Computed values

compound & system & functional & remark & minimum bond length from adsorbed-species oxygen to surface scandium [angstrom] & minimum bond length from adsorbed-species carbon to surface scandium [angstrom] & maximum C–C bond distance in the adsorbate [angstrom] & intra-adsorbate C–O bond length [angstrom] \\
\hline
acac adsorbed on Sc/Si-terminated ScSi(010) (axes c < a < b) & acac: acetylacetonate & rev-vdW-DF2 & the program warned about an electronic state & 2.03 & 2.67 & 1.52 & 1.32 \\